DFT results

Crystal & Theory & Se-F distance (centre to ligand) [Å] & Intrinsic atomic orbital charge on the central Se [e] & Bader charge on the central Se [e] \\
\hline
gaseous SeF & PBE0-D3(BJ) & 1.737 & 0.44 & 0.59 \\